Compound	Space group	System	Functional	Electron affinity [eV]
Ga<sub>2</sub>TeS	No. 164	2D slab, 4 layers	r²SCAN+D3(BJ)	4.36